Simulation summary

Compound  Space group  Case  Theory  Result
HfAuIn  P4/nmm, #129  -  DFT-PBEsol  average DOS within approximately ±0.2 eV of the Fermi level 0.360 states/eV per atom; total energy with respect to the F-43m structure 101.4 meV atom⁻¹
SrCu  R-3m  -3% uniaxial strain along [0001]  DFT (r2SCAN)  strain averaged over the two transverse directions 0.466 %